{"formula": "chalcopyrite CGSe", "sg": "I-42d", "case": "substitutional cadmium on the gallium site, 1 of 8 replaced", "xc": "PBE+D3(BJ)", "remark": "doubtful: it includes the strain energy of another functional's geometry", "substitution energy [eV]": 0.66}
{"formula": "SnSi4C5", "sg": "R3m", "case": "substitutional arsenic on the carbon site (site 3 of 5), 1 of 20 replaced", "xc": "PET-MAD-S 1.6 (machine-learned potential)", "substitution energy [eV]": 1.69}
{"formula": "manganese diboride", "sg": "P6/mmm", "case": "substitutional hafnium on the manganese site, 1 of 8 replaced", "xc": "GGA-PBE", "remark": "doubtful: it includes the strain energy of another functional's geometry", "substitution energy [eV]": -0.79}
{"formula": "inverse spinel Cd2SnO4", "sg": "Imma", "case": "P substituting for O (next to 3 Cd and 1 Sn), 1 in 16", "xc": "r²SCAN", "remark": "doubtful: it includes the strain energy of another functional's geometry", "substitution energy [eV]": 4.98}
{"formula": "GeSi3", "sg": "P-6m2", "case": "substitutional boron on the silicon site (site 1 of 3), 1 of 24 replaced", "xc": "PET-MAD-S 1.6 (machine-learned potential)", "substitution energy [eV]": 0.76}
{"formula": "CsTlClBr", "sg": "P4mm", "case": "Cd substituting for Tl, 1 in 8", "xc": "PET-OMat-S (machine-learned potential)", "substitution energy [eV]": 1.33}
{"formula": "InGaAsSb", "sg": "R3m", "case": "substitutional germanium on the gallium site, 1 of 7 replaced", "xc": "r²SCAN+rVV10", "remark": "doubtful: it includes the strain energy of another functional's geometry", "substitution energy [eV]": 1.17}
{"formula": "HfNbS4", "sg": "P-3m1", "case": "substitutional scandium on the hafnium site, 1 of 4 replaced", "xc": "PET-OMAD-S (machine-learned potential)", "remark": "doubtful: it includes the strain energy of another functional's geometry", "substitution energy [eV]": 0.26}
{"formula": "BaNa2S2", "sg": "P-3m1", "case": "substitutional arsenic on the sulfur site, 1 of 12 replaced", "xc": "GGA-PBE", "remark": "doubtful: it includes the strain energy of another functional's geometry", "substitution energy [eV]": 3.24}
{"formula": "In2GaSb3", "sg": "Cm", "case": "substitutional germanium on the gallium site, 1 of 5 replaced", "xc": "GGA-PBEsol", "remark": "doubtful", "substitution energy [eV]": 0.69}
{"formula": "copper zinc tin sulphide", "sg": "I-4", "case": "substitutional lithium on the zinc site, 1 of 4 replaced", "xc": "LDA", "remark": "doubtful: it includes the strain energy of another functional's geometry", "substitution energy [eV]": -0.63}
{"formula": "spinel trigermanium tetranitride", "case": "substitutional sulfur on the nitrogen site, 1 of 16 replaced", "xc": "GGA-PBEsol", "substitution energy [eV]": 2.38}
{"formula": "InGaAl2P4", "sg": "P-42m", "case": "substitutional tin on the indium site, 1 of 4 replaced", "xc": "PBE+D3", "remark": "doubtful: it includes the strain energy of another functional's geometry", "substitution energy [eV]": 1.25}
{"formula": "Ba2CuHgS4", "sg": "P4/mmm", "case": "substitutional arsenic on the sulfur site (5-fold site), 1 of 16 replaced", "xc": "GGA-PBEsol", "substitution energy [eV]": 2.03}
{"formula": "Si5Ge4Sn", "sg": "Imm2", "case": "substitutional carbon on the germanium site (next to 4 Ge), 1 of 20 replaced", "xc": "PET-OMAD-S (machine-learned potential)", "substitution energy [eV]": 1.86}
{"formula": "ScGe2SbSe5", "case": "substitutional tin on the antimony site in a sheet, 1 of 4 replaced", "xc": "BLYP", "remark": "doubtful: it includes the strain energy of another functional's geometry", "substitution energy [eV]": -0.20}
{"formula": "RuCuAl4", "sg": "I422", "case": "substitutional nickel on the copper site, 1 of 4 replaced", "xc": "GGA-PBEsol", "substitution energy [eV]": -0.80}
{"formula": "SrGa2H2", "sg": "P-3m1", "case": "Ta substituting for Sr, 1 in 8", "xc": "rSCAN", "remark": "doubtful: it includes the strain energy of another functional's geometry", "substitution energy [eV]": 5.29}
{"formula": "lithium zinc antimonide", "sg": "Cmc2_1", "case": "substitutional gallium on the zinc site, 1 of 8 replaced", "xc": "GGA-PBEsol", "substitution energy [eV]": 0.69}
{"formula": "Li4H3ZnN3", "sg": "Imm2", "case": "substitutional gallium on the zinc site, 1 of 4 replaced", "xc": "PET-MAD-S 1.6 (machine-learned potential)", "substitution energy [eV]": -0.28}
{"formula": "Ni3CuAl4", "sg": "P4/mmm", "case": "Pt substituting for Ni (site 2 of 3), 1 in 12", "xc": "GGA-PBEsol", "substitution energy [eV]": -0.63}
{"formula": "HfZrGe2O8", "sg": "I-4m2", "case": "substitutional aluminum on the germanium site (site 1 of 2), 1 of 6 replaced", "xc": "LDA", "remark": "doubtful: it includes the strain energy of another functional's geometry", "substitution energy [eV]": -1.05}
{"formula": "Al3NP2", "sg": "C222", "case": "substitutional oxygen on the nitrogen site, 1 of 4 replaced", "xc": "GGA-PBE", "remark": "doubtful: it includes the strain energy of another functional's geometry", "substitution energy [eV]": -1.36}
{"formula": "CsAl3", "sg": "F222", "case": "substitutional cadmium on the aluminum site (4-fold site), 1 of 18 replaced", "xc": "PET-OMat-S (machine-learned potential)", "substitution energy [eV]": 0.01}
{"formula": "CaCuO2", "sg": "P4/mmm", "case": "substitutional sodium on the calcium site, 1 of 8 replaced", "xc": "LAK", "remark": "doubtful: it includes the strain energy of another functional's geometry", "substitution energy [eV]": 3.41}
{"formula": "In3GaP4", "sg": "P1", "case": "substitutional zinc on the indium site (site 3 of 3), 1 of 12 replaced", "xc": "LDA", "remark": "doubtful: it includes the strain energy of another functional's geometry", "substitution energy [eV]": 0.44}
{"formula": "SnSi5C6", "sg": "Pm", "case": "substitutional phosphorus on the silicon site (site 1 of 5), 1 of 10 replaced", "xc": "PET-OMat-S (machine-learned potential)", "substitution energy [eV]": 1.16}
{"formula": "InBNSb", "sg": "R3m", "case": "substitutional carbon on the nitrogen site, 1 of 7 replaced", "xc": "MACE-MPA-0 (machine-learned potential)", "substitution energy [eV]": 1.37}
{"formula": "ZrPtS2Se2", "sg": "P3m1", "case": "Cl substituting for S (next to 3 Zr), 1 in 8", "xc": "r²SCAN+D3(BJ)", "substitution energy [eV]": -0.12}
{"formula": "NbWC", "sg": "P3m1", "case": "Mo substituting for W, 1 in 9", "xc": "SevenNet-0 (machine-learned potential)", "substitution energy [eV]": -0.08}
{"formula": "SnGe6Si3", "sg": "Cm", "case": "substitutional arsenic on the silicon site (site 1 of 3), 1 of 9 replaced", "xc": "GGA-PBE", "remark": "doubtful: it includes the strain energy of another functional's geometry", "substitution energy [eV]": 0.43}
{"formula": "δ3-molybdenum mononitride", "case": "substitutional carbon on the nitrogen site (site 2 of 2), 1 of 16 replaced", "xc": "r²SCAN", "substitution energy [eV]": 1.08}